Q: What does r2SCAN give for orthorhombic V$_{3}$W intermetallic (No. 63)?
A: The orbital-resolved DOS at E$_{F}$ for V 3d (eV⁻¹ per V atom) is 1.10 and the orbital-resolved DOS at E$_{F}$ for W 5d (eV⁻¹ per W atom) is 0.41.